- orthorhombic NbAlPb2O6 in #25: HSE06 hybrid DFT computed band gap 2.92 eV
- Ta3Li2 in I4/mmm: LDA (VWN) computed band gap 0.00 eV
- monoclinic B3PAsSb in #8, under uniaxial strain of -0.8% in the [100] direction: DD-RSH-CAM computed band gap 1.32 eV
- trigonal Sn3Ge4C in #156, +2% [0001] uniaxial strain, lateral dimensions fixed: HSE06 hybrid DFT computed band gap 0.00 eV